compound  case  theory  remark  result
the reaction Ru(chd)(CO)* → Ru(chd)* + CO* on Al-terminated RuAl(100)  chd: 1,3-cyclohexadiene  r²SCAN+rVV10//rev-vdW-DF2  this method puts whole depositions too far uphill  reaction energy at infinite separation of the adsorbed species 1.32 eV
O-deficient, Sr-doped monoclinic HfO2 (P21/c), 6.25% of cation sites holding Sr and 3.12% of O sites empty for charge neutrality  coherent with the (111) plane of the polar phase at +2% biaxial strain, in its own most stable orientation, one SQS supercell (Hf30Sr2O62)  r²SCAN+rVV10  -  mean atomic charge of Sr from Bader analysis 1.59 e; mean atomic charge of Hf from Bader analysis 2.71 e; mean atomic charge of O from Bader analysis -1.36 e
α-quartz O2Si  complex formed by an arsenic atom occupying a silicon lattice site and an oxygen self-interstitial, charge +1, C1 symmetry, atom: the defect's O, with 1 O and 1 As as neighbours  DFT-r2SCAN  -  on-site force constant along the stiffest axis (all other atoms fixed) 33.8 eV/Å²; intermediate principal value of the onsite force-constant tensor Φ_ii (all other atoms clamped) 23.4 eV/Å²; self-force constant along the softest principal axis with the rest of the lattice frozen 3.66 eV/Å²
underdense amorphous InGaZnO4 of density 4.75 g/cm³  In atom (bonded to 4 O at 2.05 to 2.07 Å), pristine structure from quench run 2  HSE06 on r²SCAN geometries  such values missed their lab check, which had only other elements; a learned potential made the glass  C_Q(¹¹⁵In) 133 MHz
amorphous Si3N4 with 4.3×10¹⁴ cm⁻² NH2 and 4.3×10¹⁴ cm⁻² NH  Mo(CO)6 adsorbed on a full inhibitor layer of trichloro(propyl)silane (bound by Si(nPr)Cl3 + H* → SiC3H7Cl2* + HCl; 2.6 per nm²), less one molecule per cell,, in-plane cell area 1.16 nm²  r²SCAN+rVV10  not checked against measurements; one patch of a glass that a learned potential made; the slab has a lower form  energy of molecular adsorption, with negative values meaning bound -0.53 eV
4H-CSi  carbon divacancy, C_k–C_k site pair, M(q = 0) = 0 μ_B, M(q = -1) = 1 μ_B  HISS  such values missed their lab check  ΔE_rel at q = 0, initial geometry q = -1 0.55 eV; Huang–Rhys S of the final charge state 0 after a vertical transition at the geometry of charge state -1 13; accepting-mode phonon energy ħΩ for charge state 0, along the 0/-1 configuration coordinate 37 meV; ΔE_rel at q = -1, initial geometry q = 0 0.49 eV; Huang–Rhys S of the final charge state -1 after a vertical transition at the geometry of charge state 0 12; accepting-mode phonon energy ħΩ for charge state -1, along the 0/-1 configuration coordinate 36 meV
amorphous indium-zinc oxide (1:2 In:Zn)  In atom (bonded to 3 O and 2 H; to 5 O without the defect; 1.86 Å from the defect) at an O vacancy holding two H (charge 0; as two H on metals; the missing O was bonded to 4 In; nearest metals In at 2.3 Å, In at 2.6 Å, In at 2.6 Å, In at 2.8 Å and Zn at 3.0 Å)  LAK on r²SCAN geometries  such values missed their lab check, which had only other elements; a learned potential made the glass  C_Q(¹¹⁵In) -186 MHz
a-InGaZnO (In:Ga:Zn = 2:3:1)  Zn atom (bonded to 4 O at 1.98 to 1.99 Å), pristine structure from quench run 2  r²SCAN with semicore states  such values missed their lab check; a learned potential made the glass  ⁶⁷Zn quadrupole coupling C_Q (eQV_zz/h) 3.5 MHz